Calculations on TaSc2C2 (space group C2/c) with r²SCAN yield a surface energy of the most stable facet and termination in the C-rich limit of 1.71 J m⁻² and a work function of the most stable termination of the lowest-energy surface in the C-rich limit of 3.26 eV. Calculations on VTi5C6 (space group C2/m) with r²SCAN yield a surface energy of the most stable facet and termination in the C-rich limit of 1.63 J m⁻² and a work function of the most stable termination of the lowest-energy surface in the C-rich limit of 4.29 eV. With r²SCAN, we obtain for IrV2C (space group P63/mmc) a surface energy of the most stable facet and termination in the C-rich limit of 2.23 J m⁻² and a work function of the most stable termination of the lowest-energy surface in the C-rich limit of 4.72 eV. Calculations on Hf2Zr2C3 (space group C2/m) with r²SCAN yield a surface energy of the most stable facet and termination in the C-rich limit of 2.16 J m⁻². Calculations on HfNbC (space group Pmn21) with r²SCAN yield a surface energy of the most stable facet and termination in the C-rich limit of 2.50 J m⁻² and a work function of the most stable termination of the lowest-energy surface in the C-rich limit of 4.04 eV. Calculations on rock-salt HfC with r²SCAN yield a surface energy of the most stable facet and termination in the C-rich limit of 1.88 J m⁻² and a work function of the most stable termination of the lowest-energy surface in the C-rich limit of 4.11 eV. With r²SCAN, we obtain for Ti2C (space group Fd-3m) a surface energy of the most stable facet and termination in the C-rich limit of 2.31 J m⁻² and a work function of the most stable termination of the lowest-energy surface in the C-rich limit of 4.66 eV. Calculations on Hf4SnC3 (space group P63/mmc) with r²SCAN yield a surface energy of the most stable facet and termination in the C-rich limit of 0.99 J m⁻² and a work function of the most stable termination of the lowest-energy surface in the C-rich limit of 5.16 eV. With r²SCAN, we obtain for 312 MAX phase Ti3GeC2 a surface energy of the most stable facet and termination in the C-rich limit of 2.00 J m⁻² and a work function of the most stable termination of the lowest-energy surface in the C-rich limit of 3.99 eV. With r²SCAN, we obtain for GaHf2C (space group P63/mmc) a surface energy of the most stable facet and termination in the C-rich limit of 1.76 J m⁻² and a work function of the most stable termination of the lowest-energy surface in the C-rich limit of 4.46 eV. Calculations on TaNbC2 (space group R-3m) with r²SCAN yield a surface energy of the most stable facet and termination in the C-rich limit of 1.56 J m⁻² and a work function of the most stable termination of the lowest-energy surface in the C-rich limit of 3.61 eV. With r²SCAN, we obtain for Ti4SiC2 (space group P63/mmc) (rich: C) a surface energy of the most stable facet and termination in the C-rich limit of 2.01 J m⁻² and a work function of the most stable termination of the lowest-energy surface in the C-rich limit of 4.69 eV. Calculations on Ta2HfC3 (space group Immm) with r²SCAN yield a surface energy of the most stable facet and termination in the C-rich limit of 1.79 J m⁻² and a work function of the most stable termination of the lowest-energy surface in the C-rich limit of 3.34 eV. With r²SCAN, we obtain for Ta2Ti2C3 (space group C2/m) a surface energy of the most stable facet and termination in the C-rich limit of 2.38 J m⁻² and a work function of the most stable termination of the lowest-energy surface in the C-rich limit of 3.24 eV. With r²SCAN, we obtain for NbSc2C2 (space group C2/c) a surface energy of the most stable facet and termination in the C-rich limit of 1.61 J m⁻² and a work function of the most stable termination of the lowest-energy surface in the C-rich limit of 3.27 eV. With r²SCAN, we obtain for ordered Hf0.5Zr0.5C (space group P4/mmm) a surface energy of the most stable facet and termination in the C-rich limit of 1.68 J m⁻² and a work function of the most stable termination of the lowest-energy surface in the C-rich limit of 3.93 eV. Calculations on WTi4C5 (space group C2/m) (rich: C) with r²SCAN yield a surface energy of the most stable facet and termination in the C-rich limit of 1.59 J m⁻² and a work function of the most stable termination of the lowest-energy surface in the C-rich limit of 3.90 eV. Calculations on NbZr2C3 (space group Pnma) with r²SCAN yield a surface energy of the most stable facet and termination in the C-rich limit of 1.53 J m⁻² and a work function of the most stable termination of the lowest-energy surface in the C-rich limit of 3.49 eV. Calculations on V2Hf2C3 (space group C2/m) with r²SCAN yield a surface energy of the most stable facet and termination in the C-rich limit of 2.12 J m⁻² and a work function of the most stable termination of the lowest-energy surface in the C-rich limit of 3.93 eV.